Calculated properties

Crystal  Symmetry  Functional  Remark  Formation energy [eV per atom]
V4WC4P  R-3m  r²SCAN  -  -0.45
V$_2$CrS$_4$Se$_2$  P3m1  r2SCAN+rVV10  doubtful: it includes the strain energy of another functional's geometry  -0.87
Ti$_6$MoFe  I4/mmm  PBEsol  -  -0.09
HfCoGe$_2$  P4/nmm  LDA  -  -0.61
Ti$_2$CrRu  Fm-3m  r²SCAN  -  -0.39
Ti$_3$MoAl$_2$  Cmmm  PET-MAD-S 1.6 (machine-learned potential)  -  -0.39
Pd2AuNiSn4  P-3m1  MACE-MPA-0 (machine-learned potential)  -  -0.36
Cu$_2$MnSnS$_4$  Aem2  PBEsol  -  -0.35
TiCoPtAl  I-4m2  SOGGA11  -  -0.83
Ru$_5$Mn$_3$  I4/mmm  PBEsol  not the ground state  0.08
TaW$_3$Cu$_2$  Cmmm  r²SCAN  -  0.23
Sr$_3$Mg$_2$Sb$_4$  C2/m  PBEsol  -  -0.83
HfZrIrCo  F-43m  r2SCAN+rVV10  not the ground state  -0.69
Rb$_2$TeO$_2$F$_4$  I4/m  LDA  doubtful: it includes the strain energy of another functional's geometry  -2.30
LaTlInSbSe4  P2/m  TM  -  -0.82
NiMgAs  F-43m  WC  -  -0.43
RbVCl6  C2/m  vdW-DF-C09  -  -1.55
Ca$_2$MgHgP$_4$  I-4m2  HSE06  doubtful: it includes the strain energy of another functional's geometry  -0.55
Na$_2$TiWN$_4$  I-4  PBEsol  -  -0.83
WCu$_4$  I4/m  r²SCAN  doubtful: it includes the strain energy of another functional's geometry  0.41
Ni$_5$Al  Pmmn  r²SCAN  -  -0.25
AgCuIn$_2$Se$_2$Te$_2$  C2  PET-OMAD-S+D3(BJ) (machine-learned potential)  -  -0.19
HfTaNbN$_3$  P3m1  TPSS  -  -1.24
VTaNbN$_3$  P3m1  PBEsol  -  -1.14